Calculated properties

1. amorphous In-Ga-Zn-O (In:Ga:Zn = 1:4:1), O atom (bonded to 3 Ga; to 1 In and 2 Ga without the defect; 2.32 Å from the defect) at an O vacancy holding two H (charge 0; as two H on metals; the missing O was bonded to 1 In, 1 Ga and 2 Zn; nearest metals Zn at 1.9 Å, Zn at 2.0 Å, In at 2.2 Å, Ga at 2.3 Å and Ga at 3.6 Å): HSE06 on r2SCAN geometries (remark: such values missed their lab check; a learned potential made the glass; includes a lasting rearrangement of the glass) oxygen-17 quadrupolar coupling C_Q 4.13 MHz
2. amorphous In-Ga-Zn-O (In:Ga:Zn = 1:1:4), O atom (bonded to 1 In and 3 Zn; 3.17 Å from the defect) at an O vacancy with one H 3.8 Å away (charge -1; as H on metal; the missing O was bonded to 1 In, 1 Ga and 2 Zn; the metals nearest to the vacant site are Zn at 1.6 Å, In at 1.6 Å, Zn at 2.1 Å, Zn at 2.4 Å and Ga at 2.9 Å): r2SCAN (remark: such values missed their lab check; a learned potential made the glass; it may ionize in a larger cell; metals trap two of the electrons, and in HSE06 such forms are almost never as stable as charge +1) oxygen-17 quadrupolar coupling C_Q 3.06 MHz, electric-field-gradient (EFG) asymmetry η 0.40
3. amorphous In-Ga oxide (In:Ga = 1:1), O atom (bonded to 1 In and 2 Ga at 1.86 to 2.15 Å) (the higher in coupling of 2 such), defect-free, quenched sample 6: HSE06 on r2SCAN geometries (remark: such values missed their lab check; a learned potential made the glass) oxygen-17 quadrupolar coupling C_Q 5.51 MHz
4. amorphous In-Ga oxide (In:Ga = 1:2), O atom (bonded to 1 In and 3 Ga at 1.93 to 2.43 Å), defect-free, quenched sample 3: r2SCAN (remark: such values missed their lab check; a learned potential made the glass; the sign means little, as η is near 1) oxygen-17 quadrupolar coupling C_Q 2.86 MHz, electric-field-gradient (EFG) asymmetry η 0.94
5. amorphous InZnO_x (In/Zn = 5/1), O atom (neighbours In at 2.08 Å (which has 5 O), Zn at 2.11 Å (4 O), In at 2.20 Å (5 O), In at 2.36 Å (6 O); 2.85 Å from the defect) at an O vacancy (charge 0; the missing O was bonded to 2 In and 1 Zn; nearest metals Zn at 1.7 Å, In at 2.1 Å, In at 2.5 Å, Zn at 2.7 Å and In at 3.0 Å): HSE06 on r2SCAN geometries (remark: such values missed their lab check; a learned potential made the glass; it may ionize in a larger cell) oxygen-17 quadrupolar coupling C_Q 3.71 MHz, electric-field-gradient (EFG) asymmetry η 0.67
6. amorphous InZnO_x (In/Zn = 1/5), O atom (bonded to 4 Zn; 3.09 Å from the defect) at an O vacancy with one H 2.2 Å away (charge -1; as H on metal; the missing O was bonded to 4 Zn; the metals nearest to the vacant site are Zn at 1.6 Å, Zn at 1.6 Å, Zn at 1.9 Å, Zn at 2.3 Å and Zn at 3.4 Å): HSE06 on r2SCAN geometries (remark: such values missed their lab check; a learned potential made the glass; it may ionize in a larger cell; metals trap two of the electrons, and in HSE06 such forms are almost never as stable as charge +1) oxygen-17 quadrupolar coupling C_Q 1.85 MHz
7. amorphous Ga-Zn oxide (Ga:Zn = 2:1), O atom (bonded to 3 Ga; 3.72 Å from the defect) at an O vacancy (charge +2; the missing O was bonded to 2 Ga and 1 Zn; nearest metals Ga at 2.3 Å, Zn at 2.3 Å, Ga at 2.4 Å, Ga at 3.1 Å and Ga at 3.4 Å): HSE06 on r2SCAN geometries (remark: such values missed their lab check; a learned potential made the glass) oxygen-17 quadrupolar coupling C_Q 6.14 MHz
8. amorphous GaZnO_x (Ga/Zn = 1/1), O atom (bonded to 2 Ga and 1 Zn; 3.90 Å from the defect) at interstitial H (charge +1; as a hydroxyl; nearest metals Ga at 2.4 Å, Ga at 2.5 Å, Zn at 2.8 Å, Zn at 2.8 Å and Ga at 3.0 Å): r2SCAN (remark: such values missed their lab check; a learned potential made the glass) oxygen-17 quadrupolar coupling C_Q 4.09 MHz, electric-field-gradient (EFG) asymmetry η 0.68